Simulation summary

trigonal W4S7Te (P3m1, #156), +3% uniaxial strain along [11-20], other dimensions held
functional: PET-OMAD-S+D3(BJ) (machine-learned potential)
E_strained − E_unstrained: 11.06 meV/atom
tension-positive uniaxial stress: 6.791 GPa

rhombohedral InGa2AlSb4 (R3m, #160), +3% uniaxial strain along [0001], other dimensions held
functional: DFT-PBEsol
E_strained − E_unstrained: 7.773 meV/atom
tension-positive uniaxial stress: 2.748 GPa